Simulation summary

When the reaction Ta(NtBu)(NMe2)3 → Ta(NtBu)(NMe2)2* + NMe2* (Ta(NtBu)(NMe2)3 = (tert-butylimido)tris(dimethylamido)tantalum) on bare Mo(110) (1.12 nm² cell) is calculated with r2SCAN+rVV10, the Bader charge of the reacting Mo atom at the transition state is 0.38 e, the Bader charge of the reacting Ta atom at the transition state is 1.77 e and the Bader charge of the reacting N atom at the transition state is -1.16 e.
We ran r2SCAN+rVV10 on the reaction MoOF4 → MoF4* + O* at a full inhibitor layer of acetylacetone (enol) (bound by Hacac → C5H7O2* + ½ H2; 2.7 per nm²), less one molecule per cell, on clean W(110) surface (surface cell area 1.48 nm²) and found that its Bader charge of the reacting Mo atom at the transition state is 1.62 e and its Bader charge of the reacting O atom at the transition state is -1.11 e.